Computed values

Within r2SCAN+rVV10, the reaction Al-O + HCl → Al-Cl + H-O of one molecule with one Al-O bond in a-Al₂SiO₅ (at one 1.81 Å bond picked as typical, with the attacked Al bonded to 4 O, and the leaving O to 1 Si and 2 Al at angles of 112° and 122° to the bond, in the product) (remark: a learned potential made the glass; other bonds change too) is found to have a Bader charge on Al at the site of attack of 2.50 e, an atoms-in-molecules (AIM) net charge of the leaving oxygen of -1.54 e, a Bader charge of the molecule-derived Cl of -0.81 e and a net atomic charge of the transferred H from Bader analysis of 0.66 e.